{"compound": "BiLi9Sb2", "space_group": "Immm, orthorhombic", "system": "(001) facet, slab thickness = 6.9 Å", "method": "LAK", "electron affinity [eV]": 3.33}